ferroelectric lithium niobate, Ir atom occupying a Nb lattice site (Ir_Nb), Δμi = 0 for all elements, relative to the elemental phases by rev-vdW-DF2 with HSE06 band edges (remark: not checked against measurements) → defect formation energy at mid-gap 8.10 eV, q minimizing the formation energy E_f(q) at EF = Eg/2 above the VBM 0.00 e
magnesium cadmium telluride (Mg3CdTe4) [P-43m, cubic], Si atom occupying a Mg lattice site (Si_Mg), ordered alloy, chemical potentials referenced to the elemental phases by HSE06 (remark: not checked against measurements) → defect formation energy at mid-gap 3.55 eV, q minimizing the formation energy E_f(q) at EF = Eg/2 above the VBM 1 e, E_f(q = +2, EF = E_VBM) 0.88 eV, E_f(q = +1, EF = E_VBM) 2.17 eV, E_f(q = 0, EF = E_VBM) 3.67 eV
rhombohedral lanthanum aluminate, B atom occupying an O lattice site (B_O), Δμi = 0 for all elements, relative to the elemental phases by HSE06 (remark: an unsure finite-size correction; not checked against measurements) → defect formation energy at mid-gap 6.98 eV, q minimizing the formation energy E_f(q) at EF = Eg/2 above the VBM 5 e, E_f(q = +5, EF = E_VBM) -6.72 eV
zinc blende cadmium sulfide [F-43m, cubic], Se atom occupying a S lattice site (Se_S), Δμi = 0 for all elements, relative to the elemental phases by r²SCAN with HSE06 band edges (remark: not checked against measurements) → defect formation energy at mid-gap 0.12 eV, q minimizing the formation energy E_f(q) at EF = Eg/2 above the VBM 0.00 e
wurtzite beryllium oxide, Cr at an interstitial site (Cr_i), Δμi = 0 for all elements, relative to the elemental phases by r²SCAN with HSE06 band edges (remark: a lower state may be missing; an unsure finite-size correction; not checked against measurements) → defect formation energy at mid-gap 9.54 eV, q minimizing the formation energy E_f(q) at EF = Eg/2 above the VBM 2 e
indium aluminum phosphide (InAl3P4) [P-43m, cubic], Na at an interstitial site (Na_i), ordered alloy, chemical potentials referenced to the elemental phases by rev-vdW-DF2 with HSE06 band edges (remark: a lower state may be missing; not checked against measurements) → defect formation energy at mid-gap 0.96 eV, q minimizing the formation energy E_f(q) at EF = Eg/2 above the VBM 1 e
magnesium zinc selenide (MgZn3Se4) [P-43m, cubic], Nb atom occupying a Zn lattice site (Nb_Zn), ordered alloy, chemical potentials referenced to the elemental phases by HSE06 (remark: a hybrid suits this metal reservoir poorly; not checked against measurements) → defect formation energy at mid-gap 1.42 eV, q minimizing the formation energy E_f(q) at EF = Eg/2 above the VBM 1 e, E_f(q = +3, EF = E_VBM) -0.60 eV, E_f(q = +2, EF = E_VBM) -0.53 eV, E_f(q = +1, EF = E_VBM) 0.10 eV, E_f(q = 0, EF = E_VBM) 2.41 eV
GeSi3 [P-4m2], Ti on Ge's site, an ordered alloy, with the pure elements as reservoirs by HSE06 (remark: a hybrid suits this metal reservoir poorly; not checked against measurements) → defect formation energy at mid-gap 2.05 eV, E_f(q = 0, EF = E_VBM) 2.05 eV, E_f(q = -1, EF = E_VBM) 2.84 eV
gallium aluminum phosphide (GaAl3P4) [P-43m, cubic], Pd atom occupying a Ga lattice site (Pd_Ga), ordered alloy, chemical potentials referenced to the elemental phases by HSE06 (remark: a hybrid suits this metal reservoir poorly; not checked against measurements) → defect formation energy at mid-gap 2.21 eV, q minimizing the formation energy E_f(q) at EF = Eg/2 above the VBM -1 e, E_f(q = +1, EF = E_VBM) 1.94 eV, E_f(q = 0, EF = E_VBM) 2.34 eV, E_f(q = -1, EF = E_VBM) 3.37 eV, E_f(q = -2, EF = E_VBM) 5.20 eV
indium aluminum phosphide (InAlP2) [P-4m2, tetragonal], Zn at an interstitial site (Zn_i), Δμi = 0 for all elements, relative to the elemental phases by r²SCAN with HSE06 band edges (remark: a lower state may be missing; not checked against measurements) → defect formation energy at mid-gap 1.89 eV, q minimizing the formation energy E_f(q) at EF = Eg/2 above the VBM 2 e
Al4Sb3As [P-43m], C on Al's site, an ordered alloy, with the pure elements as reservoirs by r²SCAN+rVV10 with HSE06 band edges (remark: not checked against measurements) → defect formation energy at mid-gap 4.85 eV, q minimizing the formation energy E_f(q) at EF = Eg/2 above the VBM 1 e
CdI2-type hafnium disulfide, Ti atom occupying a Hf lattice site (Ti_Hf), Δμi = 0 for all elements, relative to the elemental phases by rev-vdW-DF2 with HSE06 band edges (remark: not checked against measurements) → defect formation energy at mid-gap 0.87 eV, q minimizing the formation energy E_f(q) at EF = Eg/2 above the VBM 0.00 e
MgAl2O4 spinel [Fd-3m], Mn on Mg's site, with the pure elements as reservoirs by r²SCAN with HSE06 band edges (remark: not checked against measurements) → defect formation energy at mid-gap 2.14 eV, q minimizing the formation energy E_f(q) at EF = Eg/2 above the VBM 0.00 e
rhombohedral yttrium oxyfluoride, Sr atom occupying an Y lattice site (Sr_Y), Δμi = 0 for all elements, relative to the elemental phases by HSE06 (remark: a hybrid suits this metal reservoir poorly; not checked against measurements) → defect formation energy at mid-gap 2.62 eV, q minimizing the formation energy E_f(q) at EF = Eg/2 above the VBM -1 e, E_f(q = +2, EF = E_VBM) 2.68 eV, E_f(q = +1, EF = E_VBM) 3.32 eV, E_f(q = -1, EF = E_VBM) 5.94 eV
magnesium zinc selenide (MgZnSe2) [P-4m2, tetragonal], Ag atom occupying a Zn lattice site (Ag_Zn), ordered alloy, chemical potentials referenced to the elemental phases by r²SCAN+rVV10 with HSE06 band edges (remark: not checked against measurements) → defect formation energy at mid-gap 1.82 eV, q minimizing the formation energy E_f(q) at EF = Eg/2 above the VBM -1 e
Pb2ZrTiO6 [R3m], Fe on Ti's site, with the pure elements as reservoirs by HSE06 (remark: a hybrid suits this metal reservoir poorly; not checked against measurements) → defect formation energy at mid-gap 4.86 eV, q minimizing the formation energy E_f(q) at EF = Eg/2 above the VBM -1 e, E_f(q = +1, EF = E_VBM) 6.31 eV, E_f(q = -1, EF = E_VBM) 6.82 eV, E_f(q = -4, EF = E_VBM) 14.85 eV
Zn4SeS3 [P-43m, cubic], Mg atom occupying a Zn lattice site (Mg_Zn), ordered alloy, chemical potentials referenced to the elemental phases by rev-vdW-DF2 with HSE06 band edges (remark: not checked against measurements) → defect formation energy at mid-gap -1.14 eV, q minimizing the formation energy E_f(q) at EF = Eg/2 above the VBM 0.00 e
orthorhombic Sb2Se3 [Pnma], interstitial Pd, with the pure elements as reservoirs by HSE06 (remark: a lower state may be missing; a hybrid suits this metal reservoir poorly; not checked against measurements) → defect formation energy at mid-gap 0.15 eV, q minimizing the formation energy E_f(q) at EF = Eg/2 above the VBM 0.00 e, E_f(q = +4, EF = E_VBM) -1.50 eV, E_f(q = +2, EF = E_VBM) -1.13 eV, E_f(q = 0, EF = E_VBM) 0.15 eV, E_f(q = -2, EF = E_VBM) 2.24 eV
HZO (HfZrO4) [P2_1, monoclinic], Pd atom occupying a Hf lattice site (Pd_Hf), ordered alloy, chemical potentials referenced to the elemental phases by rev-vdW-DF2 with HSE06 band edges (remark: not checked against measurements) → defect formation energy at mid-gap 9.83 eV, q minimizing the formation energy E_f(q) at EF = Eg/2 above the VBM -2 e
zinc blende ZnSe [F-43m, cubic], Er atom occupying a Zn lattice site (Er_Zn), Δμi = 0 for all elements, relative to the elemental phases by HSE06 (remark: the guest's 4f shell is frozen; not checked against measurements) → defect formation energy at mid-gap -1.65 eV, q minimizing the formation energy E_f(q) at EF = Eg/2 above the VBM 1 e, E_f(q = +1, EF = E_VBM) -2.86 eV
zinc blende aluminum phosphide, Pd at an interstitial site (Pd_i), Δμi = 0 for all elements, relative to the elemental phases by HSE06 (remark: a lower state may be missing; a hybrid suits this metal reservoir poorly; not checked against measurements) → defect formation energy at mid-gap 0.39 eV, q minimizing the formation energy E_f(q) at EF = Eg/2 above the VBM 0.00 e, E_f(q = +1, EF = E_VBM) 0.21 eV, E_f(q = 0, EF = E_VBM) 0.39 eV
InAl3As4 [P-43m], Pd on Al's site, an ordered alloy, with the pure elements as reservoirs by r²SCAN with HSE06 band edges (remark: not checked against measurements) → defect formation energy at mid-gap 2.38 eV, q minimizing the formation energy E_f(q) at EF = Eg/2 above the VBM -1 e
MgZnO2 [Pmc21], Pt on Mg's site, an ordered alloy, with the pure elements as reservoirs by rev-vdW-DF2 with HSE06 band edges (remark: not checked against measurements) → defect formation energy at mid-gap 7.68 eV, q minimizing the formation energy E_f(q) at EF = Eg/2 above the VBM 1 e
Ge4Se3S [P-1, triclinic], O atom occupying a Se lattice site (O_Se), chemically ordered alloy, 2i position bonded to 3 germanium atoms at 2.56 Å on average, referenced to the pure elemental phases by rev-vdW-DF2 with HSE06 band edges (remark: not checked against measurements) → defect formation energy at mid-gap -1.35 eV, q minimizing the formation energy E_f(q) at EF = Eg/2 above the VBM 0.00 e